First-principles data

compound	system	functional	remark	result
gas-phase reaction Ru(CH2CHCHCH2)(CO)3 → Ru(CO)3 + CH2CHCHCH2	-	a collision-limit estimate on ωB97M-V//PBE0-D3(BJ) with Lindemann falloff	not checked against measurements	log10 of an upper bound on the rate constant in s⁻¹ at 300 °C, in 100 Pa of N2 -4.4
MoO2Cl2 adsorbed on bare monoclinic HfO2(001)	coverage 0.95 per nm², intact	RPBE-D3//r²SCAN+rVV10	not checked against measurements; partly dissociated, with a bond stretched by over 18%; the surface is metastable, as it has a lower form; at best metastable, as a reacted form is lower in r2SCAN+rVV10; a bond of the surface opens	binding energy to the surface (negative if bound) -2.84 eV